compound & space group & system & functional & remark & result \\
\hline
HfO2(-111) (monoclinic, hydroxylated, 2.3 terminal OH nm⁻² + 2.3 bridging OH nm⁻²) & - & Hf atom (in C12H30HfN3; bonded to 3 N and C, and to 2 O of the surface) of the adsorbed product of the step O-H* + Hf(NEt2)4 → O-Hf(NEt2)3* + HNEt2, θ = 0.76 nm⁻² & PBEsol ΔSCF on r²SCAN+rVV10 geometries & its lab check passed, but had no case like this; the product may have lower forms; less sure for a transition metal in a compound & XPS chemical shift of Hf 4f7/2 from the substrate component -0.63 eV \\
a free-standing (100) film of 6 cation layers cut from polar orthorhombic (Pca21) HfO2 & - & polar axis c, 1×2 cell, bare, doped with 1 Ti for Hf per 51 Å² cell, dopants in the outermost cation layer & r²SCAN+rVV10 & this method missed its lab check; the doped film is only metastable with the dopants in the middle & E_seg (vs. middle of the film, negative = favorable) -0.798 eV per Ti \\
the gas-phase dissociative ionization e⁻ + AgCl(NH3) → Ag(NH3) + Cl⁺ + 2 e⁻ & - & - & r²SCAN-D4//ωB97X-D3(BJ) & not checked against measurements & 0 K thermochemical threshold energy 17.25 eV \\
gaseous CH3C(O)CHCO & - & 10 Pa in N2 diluent (100 Pa) & unimolecular rate theory on PBE0-D3(BJ) & the same calculation in ωB97M-V missed its lab check on main-group rates; faster routes may be missing; the fastest channel needs a change of spin, so may be far slower & lg(k_upper / s⁻¹) at 100 °C, one-step unimolecular decomposition, sum over channels -29.0; lg(k_upper / s⁻¹) at 200 °C, one-step unimolecular decomposition, sum over channels -18.9; lg(k_upper / s⁻¹) at 300 °C, one-step unimolecular decomposition, sum over channels -12.3; lg(k_upper / s⁻¹) at 400 °C, one-step unimolecular decomposition, sum over channels -7.6; temperature where the upper bound to the summed rate of one-step unimolecular decomposition pathways equals 0.01 s⁻¹ 590 °C \\
H_i near the a-Al2O3/a-InGaZnO4 interface & - & site in a-InGaZnO4 at 1.7 Å from interface no. 1, bound to 1 O in the +1 state and to 2 In in the -1 state, Fermi energy at the a-InGaZnO4 valence band edge, vs. H2 molecules & HISS & one site in one model; its depth differs with its charge; not checked against measurements & ΔHf (q = -1) 3.62 eV \\
α-Al2O3 & R-3c & substitutional Mg on the Al site, charge 0, spin 1/2, about C1 symmetry, nucleus: Al with 6 O at 1.83 to 2.05 Å, 2.05 Å from the atom with the most spin & HSE06 hybrid DFT & - & quadrupole coupling constant CQ(²⁷Al) 3.44 MHz; η 0.65; spin-up minus spin-down electron count in the atom's Voronoi cell -0.005 electrons; integrated s spin density inside the atomic PAW sphere -0.001 electrons; p-orbital spin population in the atom's PAW sphere -0.002 electrons; integrated d spin density inside the atomic PAW sphere -0.001 electrons \\
OH-passivated Si(111) with one OH per outermost Si atom & - & etch step (*Si)3Si(OH) + HBr(g) → (*Si)3SiBr + H2O(g) (HBr replacing OH), 1.15 nm² surface cell & HSE06-D3(BJ)//r²SCAN+rVV10 with a CCSD(T) cluster correction & not checked against measurements & energy of reaction for infinitely separated reactants and products -0.34 eV; reaction energy ΔEr (free reactants to adsorbed products, desorption excluded) -0.49 eV; desorption energy of the gas-phase product 0.14 eV \\
C6H7O7⁻(aq) & - & singlet, protonated at alcohol O and carboxyl O ×2; ligand, in any protonation state: citrate & B3LYP-D4/C-PCM with no outer waters & - & internuclear distance between the most positively charged H and the O bonded to it 0.977 Å; zero-point vibrational energy (ZPVE) 366.3 kJ/mol \\
N at the coincidence interface of Mo(110) with Ta-terminated WC-type TaN(0001) & - & one solute atom per 1.05 nm², matched at 15:14 surface cells, rotated by 0.4°, TaN strained by 1.4% and -0.7% & r2SCAN meta-GGA & not checked against measurements; an idealized interface, with no sites tried inside the TaN & E_seg at the most stable segregation site, relative to an interstitial site in bulk Mo (negative if bound) -2.42 eV \\
interstitial fluorine impurity at a Σ5 [001](210) symmetric tilt boundary in RuAl (CsCl structure) & - & solute coverage of 2.51 nm⁻² & LAK + Landauer transport & the same calculation in r2SCAN missed its lab check on pure metals' clean boundaries; the solute changed the boundary's structure; may not be converged & solute contribution to the specific grain boundary resistance 0.23 fΩ m²; ASR (area-specific resistance) 2.18 fΩ m²; 1 − T̄ (T̄ = mean electron transmission probability) 74.4 %; conductance per area from the Landauer formula 0.3409 ×10¹⁵ S/m² \\
wurtzite AlN & P63mc & Re on Al's site, in its lowest form at each charge & HSE06 hybrid DFT & not checked against measurements & change in charged-state formation energy at EF = VBM, q = +2, hydrostatic ΔV/V = -1.5% 99 meV; change in charged-state formation energy at EF = VBM, q = +2, hydrostatic ΔV/V = +1.5% -97 meV; change in defect formation energy at -2% biaxial strain in the (001) plane for charge state +2, with the Fermi level at the VBM -29 meV; change in defect formation energy at +2% biaxial strain in the (001) plane for charge state +2, with the Fermi level at the VBM 27 meV; change in defect formation energy at -1% strain under uniaxial stress along [100] for charge state +2, most favorable orientation, Fermi level at the VBM -14 meV; change in defect formation energy at +1% strain under uniaxial stress along [100] for charge state +2, most favorable orientation, Fermi level at the VBM 8 meV \\
dissociation of adsorbed CH2F2 into adsorbed CHF2 and H on Ir(211) & - & - & RPBE//rev-vdW-DF2 & - & Ea,app (from the gas-phase reactant) 0.57 eV \\
Σ11 (113)[1-10] symmetric tilt grain boundary in diamond-cubic Ge & - & - & r2SCAN meta-GGA & not checked against measurements & W_sep 2.06 J/m2 \\
first-order saddle point on the gas-phase protolysis pathway from Ni(CH2CHCH2)2 + HCOOH to Ni(CH2CHCH2)(HCOO) + CH3CHCH2 & - & on the singlet surface & ωB97X-D3(BJ) & - & r_Ni–C (breaking bond) 1.95 Å; MBO of the breaking Ni–C bond 1.58; r_H–O (breaking bond) 1.34 Å; MBO of the breaking H–O bond 0.36; distance between the Ni and O atoms of the bond being made 2.11 Å; forming-bond Ni-O Mayer BO 0.36 \\
amorphous Si3N4 with 4.3 NH2 and 4.3 NH per 100 Å² of surface & - & reaction N-H* + Si2Cl6 → N-Si(SiCl3)Cl2* + HCl, 1.16 nm² supercell, gas pressure 10 Pa & transition-state theory on r²SCAN+rVV10 & this method missed its lab check on sticking probabilities; includes a surface proton's move; its edge-sharing tetrahedra may be unusually reactive; one patch of a glass that a learned potential made; the slab has a lower form & Arrhenius activation energy of the surface reaction starting from the adsorbed state at 250 °C 0.63 eV; log10 of the first-order pre-exponential factor for reaction of the adsorbed species in s⁻¹ at 250 °C 12.5; log10 k_fwd (k_fwd in s⁻¹, adsorbed reactant) at 250 °C 6.5 \\
free pair of neutral palladium and osmium atoms & - & lowest electronic state found, classical scattering, repulsive part of the potential, vs. center-of-mass energy & scalar-relativistic PBE0 & not checked against measurements & σm at 100 eV 4.97 Å²; σm at 300 eV 3.35 Å²; σm at 1000 eV 2.01 Å²; σm at 3000 eV 1.14 Å² \\